Computed values

Task: estimate the r2SCAN+rVV10+SOC result for a free-standing 2D crystal of PbAt2 (space group R-3m) (2 ML).
Answer: cleaving energy 0.24 J/m²

Task: estimate the r2SCAN+rVV10 result for MnS6F2 (space group C2/m) (remark: not the ground state).
Answer: electron effective mass m* 0.89 m₀

Task: estimate the DFT-PBEsol result for a Hg substitutional on In in In6GaN7 (space group R-3) (1 out of 12).
Answer: density of states within about 0.4 eV of the Fermi energy 0.202 states/eV per atom

Task: estimate the DFT-PBEsol result for the (1 0 0) surface plane of V5Mo7 (space group C2/m) (6.5 Å thick).
Answer: calculated energy gap 0.00 eV

Task: estimate the DFT-PBEsol result for CoB (space group Cmcm).
Answer: bulk modulus B0 322 GPa

Q: What does DFT-PBEsol give for a neutral Y vacancy in YScIn2N4 (space group I4/mmm) (32-atom cell) (remark: doubtful: the moment doesn't fit the electron count, so bands are partly filled on this k-mesh)?
A: The net magnetic moment of the simulation cell (spin only) is 1.195 μB and the maximum site-projected spin moment is 0.121 μB.

Task: estimate the PET-OMat-S (machine-learned potential) result for TiNbMoAl (space group P4mm).
Answer: Hill-averaged shear modulus GH 65.22 GPa, Young's modulus E in the Hill approximation 170.6 GPa, elastic stiffness coefficient c11 242.4 GPa, elastic stiffness coefficient c12 104.6 GPa, elastic stiffness coefficient c13 111.7 GPa and elastic stiffness coefficient c33 193.9 GPa

Task: estimate the rVV10 result for Mo3ReS7Te (space group Pm).
Answer: density of states within about 0.4 eV of the Fermi energy 0.317 states/eV per atom, electron spin polarization in an energy window around EF 5.24 % and maximum site-projected spin moment 0.172 μB